Calculated properties

tetragonal MnFe2B (I-4) by PET-OMat-S (machine-learned potential) → isotropic shear modulus μ (Hill approximation) 104.2 GPa, modulus of elasticity (Hill average) 261.0 GPa, C11 275.7 GPa, C12 140.5 GPa, C13 97.54 GPa, C33 357.0 GPa
NiAs-type TiSe (P6_3/mmc), Mn incorporated on the Ti sublattice (MnTi), 1 in 18 by HSE12s (remark: doubtful) → net spin magnetic moment per cell 16.62 Bohr magnetons, maximum spin magnetic moment on a single atom 4.442 Bohr magnetons